First-principles data

Q: What does first-order quasi-harmonic phonons in HSE06 (with r²SCAN's k-mesh correction) give for GaAl3As4 [P-43m]?
A: The HSE06 share of the thermal expansion from γ > 0 modes offset by γ < 0 modes at 300 K is 19 %.